DFT results

Compound  Space group  System  Method  Result
PbZnSeTe  P3m1  -  DFT (PBEsol)  E_f -0.31 eV per atom
tetragonal NiZn  -  uniaxial strain ∥ [100]: +3%  DFT (r2SCAN)  DOS within ~0.2 eV of EF 0.299 states/eV per atom